First-principles data

Q: What does rev-vdW-DF2 give for RhO(cod) adsorbed on Rh(100) (cod: 1,5-cyclooctadiene) (remark: this method missed its lab check)?
A: The formation energy relative to Rh(s), CH$_{4}$(g), H$_{2}$O(g) and H$_{2}$(g) is 6.57 eV.

Q: What does optB88-vdW//rev-vdW-DF2 give for atomic Si adsorbed on Si-terminated tetragonal WSi2(112) precovered with 4.8 Cl per nm² (1.24 nm² cell) (remark: the same calculation in rev-vdW-DF2 missed its lab check on clean surfaces)?
A: The energy of formation from SiH$_{4}$(g) and H$_{2}$(g) is -0.08 eV and the coverage-induced change in adsorption energy from the clean surface (positive if weaker) is -0.09 eV.

Task: estimate the optB88-vdW//rev-vdW-DF2 result for Cp adsorbed on Ir(111) precovered with 3.9 N per nm² (1.03 nm² cell) (remark: the same calculation in rev-vdW-DF2 missed its lab check on clean surfaces).
Answer: energy of formation from CH$_{4}$(g) and H$_{2}$(g) 4.21 eV and coverage-induced change in adsorption energy from the clean surface (positive if weaker) 0.41 eV

Task: estimate the RPBE//rev-vdW-DF2 result for NH$_{2}$ on the (0001) face of ruthenium precovered by N,N′-dimethylacetamidinate at 1.9 per nm² (1.59 nm² cell, Me-amd: N,N'-dimethylacetamidinate) (remark: the same calculation in rev-vdW-DF2 missed its lab check on clean surfaces).
Answer: energy of formation from NH$_{3}$(g) and H$_{2}$(g) -0.06 eV